CuGa2AsS2 in I-4m2, No. 119, ε_[100] = +2%, uniaxial by PET-MAD-S 1.6+D3(BJ) (machine-learned potential) -> wavenumber of the lowest-lying optical phonon at the Brillouin zone centre (negative if imaginary) 71.12 cm⁻¹
AgIn2AsS2 in I-4m2, No. 119 by r2SCAN -> ΔE_f -0.49 eV atom⁻¹
Sr3Ti2SnO9 in P-3m1, No. 164 by SevenNet-l3i5 (machine-learned potential) -> volume per atom 12.8 Å³ per atom
SrSnF6 in R-3m by SevenNet-0 (machine-learned potential) -> ΔE_f -3.00 eV atom⁻¹
Zr6Si2P in P-62m, No. 189 by HSE06 -> volume per atom 19.2 Å³ per atom
MgZnSe2 in I-42d, No. 122 by PBEsol+D3 -> directional harmonic mean hole mass ⟨1/m_h*⟩⁻¹ 0.367 m0, modulus of rigidity (Hill average) 18.30 GPa, E_VRH 50.06 GPa, elastic constant C11 77.92 GPa, elastic constant C12 55.48 GPa, elastic constant C13 56.86 GPa
Cu4Si in I4/m, No. 87 by r2SCAN -> computed band gap 0.00 eV
MgZnCdBeSe4 in I-4 by HSE06 -> wavenumber of the lowest-lying optical phonon at the Brillouin zone centre (negative if imaginary) 67.51 cm⁻¹
AlInPSb in Cm, No. 8 by BLYP (remark: doubtful: it includes the strain energy of another functional's geometry) -> mixing energy relative to Al2PSb and In2PSb in the Cm structure 1.579 meV per atom
BaCaTe2 in R-3m, No. 166 by PET-MAD-S 1.6 (machine-learned potential) -> ΔE_f -2.04 eV atom⁻¹
Ti2PtS3Se3 in P3m1, No. 156 by PBEsol (remark: doubtful: it includes the strain energy of another functional's geometry) -> ΔE_f -0.95 eV atom⁻¹
TiCuB in Cmcm, No. 63, (001) biaxial strain, ε = -1.5% by N12 -> electronic DOS in a window of about ±0.2 eV centered on the Fermi energy 0.361 states/eV per atom, energy relative to the unstrained structure 6.211 meV per atom, mean in-plane normal stress in the tension-positive convention -6.038 GPa
Mg2Zn3S4Te in R3m, No. 160, (0001) biaxial strain, ε = +1.5% by GW (G0W0@r2SCAN) -> computed lowest direct band-gap energy E_dir 1.787 eV
Zr2GaC in C2/m, No. 12 by HSE06 -> computed band gap 0.00 eV
In4GaP2Sb3 in R3m, +1% biaxial strain in the (0001) plane by r2SCAN -> (0001) out-of-plane strain -0.571 %
In2GeTe in I-42d, No. 122 by vdW-DF-cx -> computed band gap 0.00 eV
Mg2ScPd3 in P4/mmm, No. 123 by HSE06 (remark: doubtful: it includes the strain energy of another functional's geometry) -> ΔE_f -0.94 eV atom⁻¹
tetragonal BaTiO3 in P4mm, No. 99, (110) biaxial strain, ε = -2.4% by LDA -> mean electronic dielectric constant ε_∞ 6.339, n_avg (long-wavelength limit, mean over directions) 2.518; vs lab value: unstrained BaTiO3 (P4mm): electronic permittivity 5.8 (from n squared), refractive index 2.4 (average index)
Ba2CuZnGe2 in P-6m2 by TM (remark: doubtful: it includes the strain energy of another functional's geometry) -> ΔE_f -0.41 eV atom⁻¹
W2B in I4/mcm, No. 140, ε_[100] = +4.5%, uniaxial by PBEsol -> wavenumber of the lowest-lying optical phonon at the Brillouin zone centre (negative if imaginary) -76.75 cm⁻¹
Y4Bi3Sb in Cmmm, No. 65 by PET-OMat-S (machine-learned potential) -> incompressibility 52 GPa
Ag6Ga in C2/m, No. 12 by HISS -> computed band gap 0.00 eV
NiIr3 in Pm-3m, No. 221 by HSE12s (remark: doubtful) -> magnetic moment per atom 0.82 μB per atom
TaFeNiAl in F-43m, No. 216, at the lattice parameters of TaFeIrAl by HSE06 -> electronic DOS in a window of about ±0.2 eV centered on the Fermi energy 0.191 states/eV per atom, near-E_F spin polarization 48.01 %, largest local spin magnetic moment μ_spin 1.926 Bohr magnetons